tetragonal ScPd5Ag2 (space group I4/mmm, no. 139), (100) facet, d_slab = 9.9 Å
functional: MACE-MPA-0 (machine-learned potential)
specific surface energy: 1.33 J m⁻²

orthorhombic SrCaHgAs2 (space group Cmc21, no. 36), (010) facet, d_slab = 17.0 Å
functional: r²SCAN+SOC
remark: doubtful: it includes the strain energy of another functional's geometry
specific surface energy: 0.78 J m⁻²

tetragonal In4Sn (space group P4/nbm, no. 125), (100) facet, d_slab = 12.9 Å
functional: DFT-PBEsol
specific surface energy: 0.58 J m⁻²

VSnS4 (space group P21/c), (001) surface, 12.4 Å film
functional: hybrid DFT (HSE06)
remark: doubtful: it includes the strain energy of another functional's geometry
specific surface energy: 0.13 J m⁻²

monoclinic V5Pd (space group C2/m, no. 12), (110) facet, d_slab = 11.4 Å
functional: HISS
remark: doubtful: it includes the strain energy of another functional's geometry
specific surface energy: 2.57 J m⁻²

monoclinic Pb2HgO2Cl2 (space group C2/m, no. 12), (110) facet, d_slab = 7.3 Å
functional: DFT (LDA)
remark: doubtful: it includes the strain energy of another functional's geometry
specific surface energy: 0.59 J m⁻²

monoclinic ordered In0.5Ga0.5P (space group Cm, no. 8), (010) facet, d_slab = 4.0 Å
functional: PBEsol+D3(BJ)
remark: doubtful: it includes the strain energy of another functional's geometry
specific surface energy: 0.86 J m⁻²

PdAu2Zn2 (space group R-3m), (10-11) surface, 10.8 Å film
functional: PET-OMat-S (machine-learned potential)
specific surface energy: 1.09 J m⁻²

tetragonal Cs2SnCl4Br2 (space group I4/mmm, no. 139), (100) facet, d_slab = 15.0 Å
functional: hybrid DFT (HSE06)
specific surface energy: 0.08 J m⁻²

tetragonal BaCdAsF (space group P4/nmm, no. 129), (100) facet, d_slab = 6.6 Å
functional: WC
remark: doubtful: it includes the strain energy of another functional's geometry
specific surface energy: 0.79 J m⁻²

trigonal Ca3STe2 (space group P-3m1, no. 164), (11-20) facet, d_slab = 8.6 Å
functional: BLYP
remark: doubtful: it includes the strain energy of another functional's geometry
specific surface energy: 0.46 J m⁻²

tetragonal Mg4MnPd5 (space group P4/mmm, no. 123), (110) facet, d_slab = 6.4 Å
functional: DFT (r2SCAN)
remark: not the ground state
specific surface energy: 1.31 J m⁻²

monoclinic Ta2PtPd4 (space group C2/m, no. 12), (100) facet, d_slab = 13.3 Å
functional: hybrid DFT (HSE06)
remark: doubtful: it includes the strain energy of another functional's geometry
specific surface energy: 2.21 J m⁻²

Sc2Te3 (space group Fddd), (100) surface, 8.1 Å film
functional: DFT (r2SCAN)
specific surface energy: 0.67 J m⁻²

rhombohedral ordered Sn0.25Ge0.75 (space group R-3, no. 148), (10-10) facet, d_slab = 9.0 Å
functional: HISS
remark: doubtful: it includes the strain energy of another functional's geometry
specific surface energy: 0.68 J m⁻²

tetragonal LaNiBN (space group P4/nmm, no. 129), (100) facet, d_slab = 5.6 Å
functional: DFT (r2SCAN)
specific surface energy: 1.69 J m⁻²

tetragonal BaGa (space group I4/mmm, no. 139), (100) facet, d_slab = 14.6 Å
functional: r²SCAN+D4+SOC
remark: doubtful: it includes the strain energy of another functional's geometry
specific surface energy: 0.74 J m⁻²

hexagonal Zr3PtPd2Al3 (space group P-62m, no. 189), (10-10) facet, d_slab = 6.0 Å
functional: PET-OMat-S (machine-learned potential)
specific surface energy: 1.73 J m⁻²

tetragonal Hf5Co4Zn (space group P4/mmm, no. 123), (110) facet, d_slab = 6.7 Å
functional: HISS
remark: doubtful: it includes the strain energy of another functional's geometry
specific surface energy: 2.34 J m⁻²

Cd4ZnS4Te (space group I-4m2), (100) surface, 8.3 Å film
functional: r²SCAN+SOC
remark: doubtful: it includes the strain energy of another functional's geometry
specific surface energy: 0.38 J m⁻²

SrPtPdO6 (space group P312), (11-20) surface, 5.2 Å film
functional: DFT (r2SCAN)
specific surface energy: 1.20 J m⁻²

cubic Fr3Bi (space group Fm-3m, no. 225), (110) facet, d_slab = 6.6 Å
functional: DFT-PBEsol
specific surface energy: 0.11 J m⁻²

monoclinic Sc5Fe (space group C2/m, no. 12), (100) facet, d_slab = 5.1 Å
functional: DFT (r2SCAN)
specific surface energy: 1.14 J m⁻²

Ti3Pd4 (space group I4/mmm), (101) surface, 9.6 Å film
functional: hybrid DFT (HSE06)
remark: doubtful: it includes the strain energy of another functional's geometry
specific surface energy: 1.92 J m⁻²